First-principles data

Ti6Nb4CoPd (space group I4/mmm), +1.5% biaxial strain in the (110) plane by DFT (PBEsol) → perpendicular strain ε$_⊥$ along the (110) normal -2.076 %
AlCoMn$_2$ (space group F$\bar{4}$3m, #216), (110) plane strained biaxially by -1.5% by DFT (r2SCAN) → perpendicular strain ε$_⊥$ along the (110) normal 1.000 %